Simulation summary

We ran ωB97M-V//ωB97X-D3(BJ) on the product complex of the gas-phase abstraction NbH3Cp2 + O → NbH2Cp2 + OH (on the triplet surface) (remark: not checked against measurements) and found that its relative enthalpy ΔH at 298 K (isolated reactants taken as zero) is -205.6 kJ mol⁻¹.
When the product complex in the Ti(SiHCl₂)(CH₃)Cl₂ + HCl silylation channel of the gas-phase Ti(CH₃)Cl₃ + SiH₂Cl₂ reaction (singlet spin state) is calculated with ωB97M-V//ωB97X-D3(BJ) (remark: not checked against measurements), the relative enthalpy ΔH at 298 K (isolated reactants taken as zero) is 145.6 kJ mol⁻¹.
When the pre-reaction complex of the gas-phase ligand exchange SiH₃N(CH₃)₂ + BBr₃ → SiH₂BrN(CH₃)₂ + BHBr₂ (singlet spin state) is calculated with PBE0-D3(BJ)//ωB97X-D3(BJ) (remark: not checked against measurements), the relative enthalpy ΔH at 298 K (isolated reactants taken as zero) is -112.7 kJ mol⁻¹.
We ran ωB97M-V//ωB97X-D3(BJ) on the product complex of the gas-phase abstraction Ru(EtCp)2 + F → Ru(cyclo[C(CH2CH2)CHCHCHCH])(EtCp) + HF (S = 1/2) (remark: not checked against measurements) and found that its relative enthalpy ΔH at 298 K (isolated reactants taken as zero) is -170.7 kJ mol⁻¹.
When the pre-reaction complex of the gas-phase ligand exchange MoF₅ + BCl₃ → MoClF₄ + BCl₂F (S = 1/2) is calculated with PBE0-D3(BJ)//ωB97X-D3(BJ) (remark: not checked against measurements), the relative enthalpy ΔH at 298 K (isolated reactants taken as zero) is -13.5 kJ mol⁻¹.
We ran PBE0-D3(BJ)//ωB97X-D3(BJ) on an intermediate of the gas-phase ligand exchange TiI4 + Ga(CH3)3 → Ti(CH3)I3 + Ga(CH3)2I (singlet, with both the old and the new bonds) (remark: not checked against measurements) and found that its relative enthalpy ΔH at 298 K (isolated reactants taken as zero) is -4.8 kJ mol⁻¹.
When the reactant complex of the gas-phase protolysis Nb(CH3O)Cl4 + CH3OH → Nb(CH3O)2Cl3 + HCl (singlet) is calculated with PBE0-D3(BJ)//ωB97X-D3(BJ) (remark: not checked against measurements), the relative enthalpy ΔH at 298 K (isolated reactants taken as zero) is -77.0 kJ mol⁻¹.
We ran r2SCAN-D4//ωB97X-D3(BJ) on the reactant-side complex (gas-phase protolysis, Ta(OH)Br₄ + H₂O → Ta(OH)₂Br₃ + HBr) (singlet spin state) (remark: not checked against measurements) and found that its relative enthalpy ΔH at 298 K (isolated reactants taken as zero) is -72.2 kJ mol⁻¹.
When the product complex of the gas-phase ligand exchange ZrCl4 + Al(N(CH3)2)3 → Zr(N(CH3)2)Cl3 + Al(N(CH3)2)2Cl (singlet) is calculated with PW6B95-D3(BJ)//ωB97X-D3(BJ) (remark: not checked against measurements), the relative enthalpy ΔH at 298 K (isolated reactants taken as zero) is -194.5 kJ mol⁻¹.
We ran ωB97M-V//ωB97X-D3(BJ) on the reactant complex of the gas-phase oxidative addition Rh(C2H4)2(acac) + PH3 → RhH(C2H4)2(acac)(PH2) (singlet; acac: acetylacetonate) (remark: not checked against measurements) and found that its relative enthalpy ΔH at 298 K (isolated reactants taken as zero) is -38.5 kJ mol⁻¹.
We ran r2SCAN-D4//ωB97X-D3(BJ) on the product complex of the gas-phase protolysis ScCp2Cl + HCl → ScCpCl2 + CpH (singlet spin state) (remark: not checked against measurements) and found that its relative enthalpy ΔH at 298 K (isolated reactants taken as zero) is -73.5 kJ mol⁻¹.
We ran r2SCAN-D4//ωB97X-D3(BJ) on the product complex of the gas-phase protolysis Rh(EtCp)(CO)2 + PH3 → Rh(PH2)(CO)2 + EtCpH (singlet; EtCpH: 1-ethylcyclopentadiene) (remark: not checked against measurements) and found that its relative enthalpy ΔH at 298 K (isolated reactants taken as zero) is 31.2 kJ mol⁻¹.
We ran r2SCAN-D4//ωB97X-D3(BJ) on the reactant complex of the gas-phase protolysis CoCl2 + HCOOH → Co(HCOO)Cl + HCl (quartet) (remark: not checked against measurements) and found that its relative enthalpy ΔH at 298 K (isolated reactants taken as zero) is -105.1 kJ mol⁻¹.
When the product complex of the gas-phase protolysis Ru(CH3)Cp(CO)2 + HI → Ru(CH3)I(CO)2 + CpH (singlet) is calculated with ωB97M-V//ωB97X-D3(BJ) (remark: not checked against measurements), the relative enthalpy ΔH at 298 K (isolated reactants taken as zero) is 6.9 kJ mol⁻¹.
When the product complex of the gas-phase abstraction Ru(dmbd)(CO)3 + O → Ru(CH3C(CH2)C(CH2)CH2)(CO)3 + OH (triplet; dmbd: 2,3-dimethylbutadiene) is calculated with r2SCAN-D4//ωB97X-D3(BJ) (remark: not checked against measurements), the relative enthalpy ΔH at 298 K (isolated reactants taken as zero) is -199.6 kJ mol⁻¹.
When the product complex of the vapor-phase ligand redistribution HfHCl₃ + SiH₄ → HfH₂Cl₂ + SiH₃Cl (singlet spin state) is calculated with PW6B95-D3(BJ)//ωB97X-D3(BJ) (remark: not checked against measurements), the relative enthalpy ΔH at 298 K (isolated reactants taken as zero) is 92.2 kJ mol⁻¹.